First-principles data

crystal  symmetry  theory  result
Sn2Ge3Se2TeS2  Cm  PBEsol  volume per atom 24.4 Å³/atom
HfSnSe4  P-3m1  LDA  computed HOMO-LUMO energy gap ΔEHL 0.143 eV